In₂Te₃, sheet; DFT-HSE06; calculated E_g 1.3 eV